DFT results

Calculations on ZrTiO4 (space group P2/c) with r²SCAN yield a net magnetization of 0.00 Bohr magnetons per atom.
With r²SCAN, we obtain for PbZnO₂ (space group Pnnm) a net magnetization of 0.00 Bohr magnetons per atom.
With r²SCAN, we obtain for TiWC₂ (space group P6₃/mmc) a bulk modulus B0 of 314 GPa.
Calculations on Sr(VO)₂(AsO₄)₂ (space group P2₁2₁2₁) with r2SCAN+U yield a mean atomic volume of 13.1 Å^3/atom.
With GGA-PBEsol, we obtain for the Mo₃Sb (310) surface (space group Pm-3n) a surface energy γ of 2.08 J m⁻².
With r²SCAN, we obtain for MgBe₂S₃ (space group Cc) a self-trapped hole level depth of 1.01 eV and a self-trapping energy for holes of 0.01 eV.
With r²SCAN, we obtain for the B2 NiBe (310) surface a surface energy γ of 2.79 J m⁻².
With r2SCAN+rVV10, we obtain for the (0001) surface of Zr2Hg4In2N (space group P-3m1) a surface energy γ of 0.58 J m⁻².
Calculations on the FeCoNi₂ (111) surface (space group P4/mmm) (slab: large) with RPBE yield an energy of carbon adsorption with the revised Perdew–Burke–Ernzerhof (RPBE) functional of 2.11 eV, an energy of oxygen adsorption with the revised Perdew–Burke–Ernzerhof (RPBE) functional of -0.09 eV and a RPBE adsorption energy difference E_ads(C) − E_ads(O) of 2.20 eV.
Calculations on Zn₃BeO₄ (space group I-42m) with r²SCAN yield a formation energy per atom of -1.93 eV/atom.
Calculations on the neutral antimony vacancy in Ti₈MoC₆Sb₂ (space group Cm) with r²SCAN yield a net moment change per monovacancy (ΔM_vac) of -0.91 Bohr magnetons.
With r²SCAN, we obtain for K₄Ta₂Se₉ (space group P-1) a formation energy per atom of -1.08 eV/atom.
With r2SCAN+U+rVV10, we obtain for the NiMoO₄ (0001) surface (space group R-3) a surface energy γ of 0.20 J m⁻².
Calculations on GeIrO4 (space group Cmmm) with HSE06 yield a mean atomic volume of 10.0 Å^3/atom.
With r²SCAN, we obtain for ScGaSiO5 (space group Pnma) a formation energy per atom of -2.97 eV/atom.
With r²SCAN, we obtain for Pr₂MgPdO₆ (space group P2₁/c) a formation energy per atom of -2.67 eV/atom.